First-principles data

reaction Si3H8* + I* → SiH3SiH2SiH2* + HI* on Si-terminated ZrSi2(021) (axes c < a < b) | harmonic transition-state theory on optB88-vdW//rev-vdW-DF2 (remark: the same calculation in rev-vdW-DF2 missed its lab check on barriers; a pose with a barely broken bond is lower; the barrier may be too low, as DFT didn't follow the whole path) | common logarithm of the rate constant of the forward reaction in s⁻¹ per site, at 200 °C and unit coverages -2.9 | common logarithm of the rate constant of the forward reaction in s⁻¹ per site, at 300 °C and unit coverages -0.2 | common logarithm of the rate constant of the forward reaction in s⁻¹ per site, at 400 °C and unit coverages 1.7
bixbyite diindium trioxide, Nb_In defect, charge +2, on the In site with 6 O at 2.13 to 2.23 Å, atom: In with 6 O at 2.15 to 2.32 Å, 3.4 Å from the defect | DFT-r2SCAN | In Bader charge q (ground state) 1.94 e | Bader charge difference Δq of In (defective minus pristine crystal) 0.00 e
amorphous indium zinc oxide with an atomic In:Zn ratio of 1:1, O atom (bonded to 3 In and 1 Zn; 2.68 Å from the defect) at interstitial H (charge -1; as a hydroxyl; nearest metals In at 2.6 Å, In at 2.6 Å, Zn at 2.7 Å, In at 2.7 Å and Zn at 2.7 Å) | DFT-r2SCAN (remark: not checked against measurements; a learned potential made the glass; the structure isn't a minimum in HSE06; it may ionize in a larger cell; metals trap two of the electrons, and in HSE06 such forms are almost never as stable as charge +1; includes a lasting rearrangement of the glass; without the cell's charged background, about 0.2 eV higher per unit of positive charge; with the core hole its sign may differ) | initial-state ΔBE(O 1s) vs. the O mean in the defect-free film -0.31 eV | initial-state O 1s core-level shift (CLS) from the same atom's binding energy in the pristine structure -0.04 eV
MoO2Cl2 adsorbed on fluorinated β-Ga2O3(010), with 2.9 terminal F and 8.7 bridging F per nm², coverage 0.73 per nm², intact | HSE06-D3//r2SCAN+rVV10 (remark: not checked against measurements; the surface is metastable, as it has a lower form) | E_ads (negative for stable adsorption) -1.61 eV
Si27C18O45H54 supercell representing low-k OSG (SiCOH) with 2 terminal methyls per 3 Si, reaction Si-O + HF → Si-F + H-O of one molecule with one Si-O bond, at one 1.63 Å bond picked as typical, with the attacked Si bonded to 3 O and 1 C, and the leaving O to 2 Si at an angle of 145° to the bond | r2SCAN+rVV10 (remark: barely checked against measurements; the glass is a bond-switching model; probably about 0.2 eV too low, to judge by coupled cluster on molecules) | TS energy (relative to the isolated molecule and bare glass) 0.91 eV | energy barrier relative to the most stable pre-reaction complex at the bond 1.32 eV
amorphous In-Ga-Zn-O (In:Ga:Zn = 2:3:1), O atom (bonded to 2 In and 1 Ga; 3.68 Å from the defect) at an O vacancy (charge +2; the missing O was bonded to 1 In and 2 Ga; nearest metals In at 2.1 Å, Ga at 2.3 Å, Ga at 2.5 Å, Ga at 2.6 Å and Ga at 3.5 Å) | DFT-r2SCAN (remark: not checked against measurements; a learned potential made the glass; without the cell's charged background, about 0.2 eV higher per unit of positive charge; with the core hole its sign may differ) | initial-state ΔBE(O 1s) vs. the O mean in the defect-free film 0.13 eV | initial-state O 1s core-level shift (CLS) from the same atom's binding energy in the pristine structure -0.11 eV
wurtzite AlN with Lu on 16.7% of the cation sites, (0001) film at 0% biaxial strain, one quasi-random Al40Lu8N48 cell | DFT (LDA) (remark: not checked against measurements) | longitudinal wave velocity along the c axis at constant electric displacement 8.02 km/s
the reaction CH2C* → CHC* + H* on Co/Si-terminated CoSi2(110) | rev-vdW-DF2 | length of the breaking C-H bond in the transition state 1.55 Å | rigid-slab imaginary frequency at the first-order saddle point, given as a positive number 843 cm^-1 | Bader charge on the adsorbate in the transition state (net) -1.90 e | E_ZPE(TS) − E_ZPE(IS) -0.16 eV
dissociative ionization of gaseous TeS by electron impact to give Te + S⁺ + 2 e⁻ | PBE0-D3(BJ)//ωB97X-D3(BJ) (remark: not checked against measurements) | thermochemical threshold at 0 K 13.81 eV
SiH3OC(CF3)(CHC(CF3)(O)) adsorbed on the Ir(211) surface | detailed balance with unit sticking on optB88-vdW//rev-vdW-DF2 (remark: the same calculation in rev-vdW-DF2 missed its lab check on binding energies; some starts fell apart, so it may be short-lived) | log10 of the desorption rate constant in s⁻¹ at 200 °C -9.1 | log10 of the desorption rate constant in s⁻¹ at 300 °C -4.1 | log10 of the desorption rate constant in s⁻¹ at 400 °C -0.7
Au(111) (clean surface), ordered monolayer of the carboxylic acid C13H26O2 (R-COOH → RCOO* + ½ H2, R = dodecyl), 3.92 molecules per nm², 2 per cell | BEEF-vdW on rev-vdW-DF2 geometries (remark: this kind of calculation missed its lab check; such changes were mostly too negative; without the herringbone reconstruction) | work function change upon coating -0.55 eV
solid Bi(OtBu)3, molecular crystal, space group P63, 6 formula units per primitive cell | rev-vdW-DF2 (remark: this method missed its lab check on differences between like compounds; melting and decomposition are ignored; this method overstates metal-organics' vapor pressures, on average over tenfold; this functional's sublimation energies depend on the pseudopotentials) | common logarithm of the equilibrium vapor pressure in Pa at 25 °C -2.5 | common logarithm of the equilibrium vapor pressure in Pa at 75 °C 0.4 | common logarithm of the equilibrium vapor pressure in Pa at 125 °C 2.6 | common logarithm of the equilibrium vapor pressure in Pa at 175 °C 4.2 | solid–vapour equilibrium temperature at 1 Torr 386 K